Calculated properties

| Formula | System | Functional | Shortest bond length between an Zr atom of the adsorbate and an Cu atom of the surface [angstrom] | Shortest bond length between an Cl atom of the adsorbate and an Cu atom of the surface [angstrom] | Largest Zr-Cl bond length change, adsorbed minus free molecule [angstrom] |
|---|---|---|---|---|---|
| ZrCl4 on clean Cu(111) | adsorbed as the whole molecule, 1.14 per square nanometre | r2SCAN+rVV10 | 2.43 | 2.48 | 0.155 |